RPBE//rev-vdW-DF2 predicts that the bond-breaking step that turns adsorbed SiI3OCH(CH3)2 into adsorbed SiI2OCH(CH3)2 plus iodine adatom on Si/Ti-terminated Ti5Si3(0001) (remark: the program warned about an electronic state; an adsorbate has partly split; it probably has a faster way to split) has an activation energy from the adsorbed reactant of 0.09 eV.
RPBE//rev-vdW-DF2 predicts that the reaction SiH2I2* → SiH2I* + I* on Si-terminated CoSi2(111) precovered with 3.6 CO per nm² (1.12 nm² cell) (remark: the reactant is unbound in this method, so this means little) has an activation energy from the adsorbed reactant of 0.53 eV.
r2SCAN+rVV10//rev-vdW-DF2 predicts that the reaction Sc(Me-amd)3* → Sc(CH3NC(CH3)NCH2)(Me-amd)2* + H* on Al/Sc-terminated Al3Sc(111) precovered with 2.0 Me-amd per nm² (2.03 nm² cell, Me-amd: N,N'-dimethylacetamidinate) (remark: the same calculation in rev-vdW-DF2 missed its lab check on clean surfaces' barriers; the layer rearranges into a higher form than its reference, and a lower one may exist) has an activation energy from the adsorbed reactant of 1.19 eV.
RPBE//rev-vdW-DF2 predicts that the reaction cyclo[C(CC)CCHCHCH]* → cyclo[C(CC)CCCHCH]* + H* on Al/Ru-terminated RuAl(110) has an activation energy from the adsorbed reactant of 1.09 eV.
optB88-vdW//rev-vdW-DF2 predicts that the reaction Rh(EtCp)(chd)* → Rh(EtCp)* + chd* on Rh(211) precovered with 1.1 (EtCp) per nm² (1.78 nm² cell, chd: 1,3-cyclohexadiene) (remark: the same calculation in rev-vdW-DF2 missed its lab check on clean surfaces' barriers; an adsorbate's ring lies on the surface, and has nearly left its metal; DFT didn't follow the whole path) has an activation energy from the adsorbed reactant of 0.17 eV.
optB88-vdW//rev-vdW-DF2 predicts that the reaction CoCl2* → CoCl* + Cl* on Co/Si-terminated CoSi(100) precovered with 8.5 Cl per nm² (1.17 nm² cell) (remark: the same calculation in rev-vdW-DF2 missed its lab check on clean surfaces' barriers; the surface itself rearranges; the layer rearranges into a higher form than its reference, and a lower one may exist; an adsorbed state may be short-lived; the barrier may be too high, as the path starts above the reactants' lowest state; only an estimate, as no saddle converged) has an activation energy from the adsorbed reactant of 1.08 eV.
rev-vdW-DF2 gives the reaction Ni(EtCp)2* → Ni(EtCp)* + (EtCp)* on Al-terminated NiAl(100) (remark: this method missed its lab check; DFT didn't follow the whole path) an activation energy from the adsorbed reactant of 0.37 eV and an Ea,app (from the gas-phase reactant) of -1.97 eV.
RPBE//rev-vdW-DF2 predicts that the reaction Ru(dmbd)(CO)3* → Ru(CH3C(CH2)C(CH2)CH2)(CO)3* + H* on Ru(10-15) (dmbd: 2,3-dimethylbutadiene) (remark: it probably has a faster way to split) has an activation energy from the adsorbed reactant of 0.64 eV and an Ea,app (from the gas-phase reactant) of -1.25 eV.